Simulation summary

Calculations on SbAsSe₄ in C2/m with r2SCAN+rVV10 yield a D_calc of 5.40 g/cm³, an energy above the convex hull of competing phases of 43 meV per atom and an energy of cohesion of 2.91 eV/atom.
With r2SCAN, we obtain for YPdF7 in P21 a computed VBM–CBM gap of 2.28 eV.
With r2SCAN, we obtain for SrZnSnSe₄ in Fdd2 a D_calc of 4.91 g/cm³ and an energy of cohesion of 3.49 eV/atom. In the lab, SrZnSnSe4 (orthorhombic) shows a density of 5.009 g/cm³ (X-ray density).
With r2SCAN, we obtain for FeNiB in Fmmm a heat of formation of -0.21 eV/atom.
With r2SCAN, we obtain for Hf₆Nb₂Mn₁₁ in P-6m2 a D_calc of 10.00 g/cm³, an energy above the convex hull of competing phases of 61 meV per atom, an energy of cohesion of 4.66 eV/atom and a DOS at EF of 0.73 per eV per atom.
Calculations on CaCdSe₂ in Pmn2₁ with r2SCAN yield a volume per atom of 27.7 A^3/atom.
Calculations on GaSi3 in P3 with r2SCAN yield a total magnetic moment per atom of 0.00 μ_B/atom.
Calculations on GeSb4Te4 in P-3m1 with r2SCAN+D4 yield a modulus of rigidity of 23 GPa and an elastic modulus of 57 GPa.
Calculations on AgCuAl₂Se₄ in I-42m with HSE06 yield a computed VBM–CBM gap of 1.76 eV.
With r2SCAN+rVV10, we obtain for Zr₃Se₅ in Cc a volume per atom of 24.1 A^3/atom.
Calculations on HfNbSi2 in Pmn21 with r2SCAN yield a heat of formation of -0.73 eV/atom.
Calculations on Mg₂VSe₄F in P2₁/m with r2SCAN+rVV10 yield a heat of formation of -1.45 eV/atom.
With PBEsol+DMFT at 600 K, paramagnetic, we obtain for Na₄MnO₄ in Fmm2 a highest DMFT-calculated instantaneous local moment along the quantization axis of 3.10 μB, a max. long-lived local moment mz (DMFT, PM phase) of 2.89 μB and a PM-phase electronic gap within DMFT of 0.8 eV.
Calculations on Si2Sb2Te in P2/c with r2SCAN+rVV10 yield a volume per atom of 27.4 A^3/atom.
Calculations on Nb₃CrMn₂Ge₃ in Amm2 with LDA yield a max. atomic moment of 1.25 μB, a magnetisation μ0M of 0.00 T and an absolute value of the spin polarization at EF of 0.00 %.
Calculations on Pb₂TiO₅ in Pnma with r2SCAN+rVV10 yield a total magnetic moment per atom of 0.00 μ_B/atom.
Calculations on CsYSn4S10 in Cm with r2SCAN+rVV10 yield a modulus of rigidity of 11 GPa and an elastic modulus of 28 GPa.
With r2SCAN+rVV10, we obtain for WO₃(N₂O₄) in P-4 a D_calc of 4.00 g/cm³, an energy above the convex hull of competing phases of 28 meV per atom and an energy of cohesion of 4.84 eV/atom.
With r2SCAN, we obtain for AuInGa2O6 in C2/m a D_calc of 7.80 g/cm³, an energy above the convex hull of competing phases of 63 meV per atom and an energy of cohesion of 4.35 eV/atom.
Calculations on Cs₂Ag₄CdFe₆F₂₆ in R-3m with r2SCAN yield a volume per atom of 15.4 A^3/atom.
With r2SCAN, we obtain for the CrCoSi (210) surface in Pnma a work function of 4.65 eV.
Calculations on CuMnAsO₄ in Cmcm with r2SCAN+U yield a modulus of rigidity of 44 GPa and an elastic modulus of 118 GPa.
Calculations on ordered Hf₀.₅Ti₀.₅Pd₃ in Fm-3m with r2SCAN (remark: the magnetic order is undecided) yield a max. atomic moment of 0.32 μB, a magnetisation μ0M of 0.03 T, an absolute value of the spin polarization at EF of 84 % and an energetic preference for ferromagnetism over the lowest-lying alternative ordering of 5 meV per magnetic atom.
Calculations on rocksalt BaSe with diffusion Monte Carlo on cohesion (with LDA's fixed nodes, against r2SCAN) yield a DMC correction to the cohesive energy of -0.03 eV/atom.